DFT results

With our DFT code (r2SCAN), we obtain for HfN on 2.1 nm HfO2 and 0.5 nm SiO2, oxygen plane with 3 N, contact plane with 4 Mo a threshold voltage of 0.240 V, a log10 of the gate leakage of -3.79 A/cm² and an effective work function of 4.44 eV. With our DFT code (PBE), we obtain for the TiC/HfO₂/SiO₂ stack (t_HfO₂ = 2.9 nm, t_SiO₂ = 0.4 nm, 3 N at the O plane, 1 Al and 3 Ga at the contact plane, 2 B at the second plane) a threshold voltage of 0.235 V, a log10 of the gate leakage of -6.84 A/cm², a channel charge of 7.58 10¹²/cm², an effective work function of 4.44 eV and a work of separation of 4.86 J/m². With VASP (PBE), we obtain for TiN on 2.1 nm HfO2 and 0.5 nm SiO2, cap plane with 1 Y, oxygen plane with 1 N, contact plane with 4 Hf, second plane with 2 vacant a threshold voltage of -0.195 V, a log10 of the gate leakage of -1.90 A/cm², a channel charge of 16.5 10¹²/cm² and an effective work function of 4.00 eV. With our DFT code (LDA), we obtain for the WC gate on 2.8 nm HfO₂ with a 0.4 nm SiO₂ interfacial layer and 2 N in the oxygen plane a threshold voltage of -0.0394 V, a log10 of the gate leakage of -5.01 A/cm², a channel charge of 12.9 10¹²/cm², an effective work function of 4.16 eV and a work of separation of 6.20 J/m².